We ran r²SCAN ΔSCF on r²SCAN+rVV10 geometries on a C atom (bonded to 2 H, O and C) of intact adsorbed EtOH on aminated (001)-oriented monoclinic HfO2 with surface densities of 3.8 nm⁻² for bridging NH2 and 3.8 nm⁻² for bridging OH (surface coverage 0.95 nm⁻²) (remark: its lab check passed, but had no case like this; the surface is metastable, as it has a lower form) and found that its core-level C 1s binding energy (from the vacuum level of the adsorbate-free surface, calibrated to one measured line) is 291.78 eV.

When a C atom (bonded to H, O and 2 C; one of 4 alike) of intact adsorbed Ti(OiPr)4 on a-Al2O3 with OH coverage of 7.2 nm⁻² (surface coverage 0.45 nm⁻²) is calculated with r²SCAN ΔSCF on r²SCAN+rVV10 geometries (remark: its lab check passed, but had no case like this; one small patch, and a learned potential made the glass; the surface is metastable, as it has a lower form; a bond of the surface opens), the core-level C 1s binding energy (from the vacuum level of the adsorbate-free surface, calibrated to one measured line) is 291.66 eV.

When a C atom (in C3H8O2V; bonded to 3 H and C; one of 2 alike) of the adsorbed product of the step O-VO(OiPr)2* → O-VHO(OiPr)* + Me2C=O (earlier: VO(OiPr)3 binds at O-H and loses OiPr as iPrOH) on α-cristobalite SiO2(101) surface with 4.9 single silanol groups per nm² (surface coverage 0.61 nm⁻²) is calculated with r²SCAN ΔSCF on r²SCAN+rVV10 geometries (remark: its lab check passed, but had no case like this; the product may have lower forms), the core-level C 1s binding energy (from the vacuum level of the adsorbate-free surface, calibrated to one measured line) is 290.28 eV.